Calculated properties

According to LAK on r2SCAN geometries, interstitial H (charge 0; as H on metal; nearest metals Zn at 1.7 Å, In at 2.2 Å, Ga at 2.7 Å, Ga at 3.1 Å and Ga at 3.2 Å) in InGaZnO<sub>4</sub> (amorphous) (remark: not checked against measurements; a learned potential made the glass; the structure isn't a minimum in HSE06; this form is never the stable one in HSE06) has a standard deviation of the whole ESR pattern from In, Ga and H hyperfine splittings of 17.9 mT, a standard deviation of the whole ESR pattern from In, Ga and H hyperfine splittings (without the nucleus that adds most) of 13.1 mT and a participation ratio of the spin (as a share of a cell of about 170 atoms) of 0.056.
At the LAK on r2SCAN geometries level, an O vacancy holding one H (charge 0; as H on metal; the missing O was bonded to 3 Ga; nearest metals Ga at 1.8 Å, Ga at 1.9 Å, Ga at 2.3 Å, Zn at 3.1 Å and Zn at 3.2 Å) in amorphous gallium-zinc oxide (1:1 Ga:Zn) (remark: not checked against measurements; a learned potential made the glass; this form is never the stable one in HSE06) shows a standard deviation of the whole ESR pattern from In, Ga and H hyperfine splittings of 71.2 mT, a standard deviation of the whole ESR pattern from In, Ga and H hyperfine splittings (without the nucleus that adds most) of 25.6 mT and a participation ratio of the spin (as a share of a cell of about 160 atoms) of 0.043.
According to r2SCAN, an O vacancy (charge +1; the missing O was bonded to 3 In; nearest metals In at 2.1 Å, In at 2.2 Å, In at 2.3 Å, Ga at 3.0 Å and Ga at 3.4 Å) in amorphous multicomponent oxide with In, Ga and Zn cations in a mole ratio of 3:2:1 (remark: not checked against measurements; a learned potential made the glass; it may ionize in a larger cell; this form is never the stable one in HSE06) has a standard deviation of the whole ESR pattern from In, Ga and H hyperfine splittings of 258.7 mT, a standard deviation of the whole ESR pattern from In, Ga and H hyperfine splittings (without the nucleus that adds most) of 42.1 mT and a participation ratio of the spin (as a share of a cell of about 170 atoms) of 0.061.